First-principles data

DD-PBE0 run on H interstitial in amorphous Ga-Zn-O (Ga:Zn = 1:1), 162-atom cell, configuration 4, Fermi energy at the conduction band edge, ½H2 reference (remark: a learned potential made the glass; not checked against measurements) finished: ΔE_f of the most stable configuration among the sites, q = +1 = 0.10 eV, ΔE_f(q = -1) at the lowest-energy site, with q = -1 limited to the hydride = -0.42 eV
r²SCAN run on In-Ga-Zn oxide (amorphous, 10:1:1 metal atomic ratio), In atom (bonded to 4 O; to 5 O without the defect; 2.31 Å from the defect) at an O vacancy holding one H (charge +1; as H on metal; the missing O was bonded to 3 In; nearest metals In at 1.8 Å, In at 2.2 Å, In at 2.3 Å, In at 3.2 Å and In at 3.6 Å) (remark: such values missed their lab check, which had only other elements; a learned potential made the glass) finished: nuclear quadrupole interaction constant C_Q(¹¹⁵In) = -292 MHz, electric field gradient asymmetry parameter = 0.34
PBEsol run on hydroxylated MgO(111), with 13.1 bridging OH per nm², band of the Hf-O stretch of O bonded to Hf and three Mg (mixed with the skeletal bend at Mg bonded to six O; bend of OH bonded to three Mg; one mode per cell) at the reacting site after the step O-H* + HfCl4 → O-HfCl3* + HCl, 0.9 nm² cell (remark: such values missed their lab check in r2SCAN+rVV10; the product may have lower forms) finished: vibrational frequency in the harmonic approximation = 705 cm^-1
transition-state theory on optB88-vdW//r2SCAN+rVV10 run on clean Cu(111) surface, reaction [C5H7O2]* + Hf(NMe2)4 → NMe2* + [C5H7O2]Hf(NMe2)3* (Hf(NMe2)4 = tetrakis(dimethylamido)hafnium) at a full inhibitor layer of acetylacetone (enol) (bound by Hacac → C5H7O2* + ½ H2; 2.7 per nm²), in-plane cell area 1.48 nm², pressure of the gas 10 Pa (remark: not checked against measurements; a product has no bond to the surface, and might desorb; an unconfirmed saddle; with estimated vibrations) finished: log10 of the rate constant of the reverse reaction in s⁻¹ at 250 °C = 2.2
G0W0@r2SCAN + r2SCAN relaxation energies run on rhombohedral YOF, W incorporated on the Y sublattice (remark: spin-orbit coupling matters here, and is left out; less sure for a partly filled d or f shell; the host's gap may be too narrow; not converged with the cell's size; not checked against measurements) finished: trap level E_t − E_v (3+/2+) = 3.00 eV
transition-state theory on optB88-vdW//r2SCAN+rVV10 run on amorphous HfO2 with 6.7 OH per nm², benzotriazole adsorbed, 1.19 nm² cell, gas at 10 Pa (remark: not checked against measurements; one patch of a glass that a learned potential made) finished: log10 θ_mol,eq (fractional, non-reactive) at 250 °C = -0.2
r²SCAN run on LiTaO3 (space group R3c), LiNbO3-type structure, in shear on (01-12) along [01-1-1], other stresses relaxed (remark: this method missed its lab check) finished: ideal shear strength τ_max (first peak of true stress vs. strain) = 10.9 GPa, τ_ideal/G = 0.125
B3LYP-D4/C-PCM run on the third transition state in the aqueous cleavage of the Si-O bond of Si-OH at a corner of the cage Si4O6, whose other corners bear H (a cluster model of SiO2) by F⁻, 3 further explicit waters, etchant at 1 mol/L, associative path; at this point: 3 H transfers finished: Si(central)–O(leaving) bond length = 1.810 Å, magnitude of the imaginary vibrational frequency = 822 cm^-1